AgGaSe2 [P-4m2], neutral Ag-on-Se antisite, 32-atom cell
functional: v2-sregTM
remark: doubtful: the moment doesn't fit the electron count, so bands are partly filled on this k-mesh
total magnetic moment per cell: 0.560 μ_B
largest atomic spin magnetic moment: 0.061 μ_B

In$_2$GaAl$_3$As$_6$ [P3m1], neutral arsenic monovacancy (site 2 of 6), periodic cell with 36 atoms
functional: PBEsol
remark: doubtful
total magnetic moment per cell: 0.333 μ_B
largest atomic spin magnetic moment: 0.032 μ_B